| compound | space group | system | functional | remark | result |
|---|---|---|---|---|---|
| Pd-Cu-In compound Pd<sub>2</sub>CuIn | I4/mmm, tetragonal | (100)-oriented surface, 10.1 Å thick film | r²SCAN+SOC | doubtful | workfunction 4.48 eV |
| Ag-Au-Cu-Sn compound AgAuCuSn | P3m1, trigonal | - | DFT (PBEsol) | - | formation enthalpy 0.06 eV per atom |
| Pt<sub>3</sub>TeS<sub>2</sub>Se<sub>3</sub> | P3m1, trigonal | neutral Se self-interstitial (Se<sub>i</sub>), 36-atom cell, μ<sub>i</sub> = μ<sub>i</sub>(pure element) | HSE06+D3(BJ) | doubtful: it includes the strain energy of another functional's geometry | formation energy 1.25 eV |
| Mo<sub>2</sub>GaC MAX phase | P6<sub>3</sub>/mmc, hexagonal | Pt-for-Mo substitution (Pt<sub>Mo</sub>), 1 of 16 replaced | TM | - | density of states within about 0.4 eV of the Fermi energy 0.561 states/eV per atom |
| potassium iridium bromide K<sub>2</sub>IrBr<sub>6</sub> | C2/m, monoclinic | neutral Br antisite on the Ir site (Br<sub>Ir</sub>), 36 atoms per supercell | r2SCAN meta-GGA | doubtful | M<sub>tot</sub> per cell 1.994 μ_B |
| Sc<sub>2</sub>Si<sub>3</sub>Ge<sub>3</sub> | C2/m, monoclinic | - | r2SCAN meta-GGA | - | formation enthalpy -0.35 eV per atom |
| BaTlAs | P3m1 | (11-20) surface, 4.6 Å film | DFT-LDA | doubtful | workfunction 3.39 eV |
| Sr-Ga compound SrGa<sub>6</sub> | P4/mmm, tetragonal | neutral vacancy on the Ga sublattice (V<sub>Ga</sub>) (3-fold site), 28 atoms per supercell | DFT (PBEsol) | - | density of states within about 0.4 eV of the Fermi energy 0.321 states/eV per atom |
| Na2LiCoH6 | P-3m1 | (11-20) surface, 5.0 Å film | HSE06 hybrid DFT | - | CBM depth below vacuum 1.50 eV |
| PtSeTe(11-20) | P3m1, trigonal | 9.9 Å thick film | DFT (PBEsol) | - | calculated energy band gap 0.00 eV |
| barium rhodium boride BaRh<sub>2</sub>B<sub>2</sub> | I4/mmm, tetragonal | (101)-oriented surface, 7.3 Å thick film | HISS+SOC | doubtful: it includes the strain energy of another functional's geometry | surface energy γ 1.48 J m⁻² |
| Ta-Au compound TaAu<sub>5</sub> | C2/m, monoclinic | - | DFT (PBEsol) | - | formation enthalpy -0.01 eV per atom |
| HfNiSi3 | Cmmm | (100) surface, 7.7 Å film | HSE06 hybrid DFT | - | workfunction 4.54 eV |
| Mg-Hf-Pt compound Mg<sub>2</sub>HfPt<sub>3</sub> | P-3m1, trigonal | neutral vacancy on the Mg sublattice (V<sub>Mg</sub>) (next to 3 Hf, 3 Mg and 8 Pt), 36 atoms per supercell | r²SCAN-L | - | density of states within about 0.4 eV of the Fermi energy 0.457 states/eV per atom |
| hafnium titanium vanadium nitride HfTi<sub>2</sub>V<sub>2</sub>N<sub>5</sub> | I4/mmm, tetragonal | - | r²SCAN+SOC | doubtful: it includes the strain energy of another functional's geometry | formation enthalpy -1.59 eV per atom |
| sodium gold germanide NaAuGe | Imm2, orthorhombic | Pd-for-Au substitution (Pd<sub>Au</sub>), 1 of 8 replaced | r²SCAN+SOC | doubtful: it includes the strain energy of another functional's geometry | ΔE<sub>sub</sub> 0.08 eV |